Computed values

When TiFeNiAl (F-43m) is calculated with r2SCAN+rVV10, the total magnetic moment per atom is 0.25 μB per atom.
We ran PET-OMat-S (machine-learned potential) on PdNiTi4 (Cmmm) (remark: without LO-TO splitting) and found that its highest optical phonon frequency at Γ is 307 cm⁻¹.